Computed values

crystal	case	theory	remark	result
Ge monovacancy in the vicinity of the Si0.75Ge0.25(110)/SiO2 interface with Si0.75Ge0.25 epitaxially strained to Si	2.9 Å into the Si0.75Ge0.25 from interface 1, at a site bonded to 1 Ge + 3 Si	DFT-HSE06	one site in one model; one charge is only metastable; the defect moves or rebonds away from this site; not converged with the cell's size; this method missed its lab check	(-2/-3) charge transition level above the a-SiO2 VBM 5.08 eV; conduction band minimum of amorphous SiO2 minus the (-2/-3) charge transition level 2.40 eV
interstitial O near the interface of SiO2 on 4H-SiC(11-20)	1.0 Å into the amorphous SiO2 from interface 2, bonded to 2 Si at charge +2, bonded to 2 Si at charge -2	DFT-HSE06	one site in one model; includes a wider rearrangement of the stack; the defect moves or rebonds away from this site; its depth differs with its charge; this method missed its lab check	(+1/0) charge transition level above the a-SiO2 VBM 4.23 eV; conduction band minimum of amorphous SiO2 minus the (+1/0) charge transition level 3.25 eV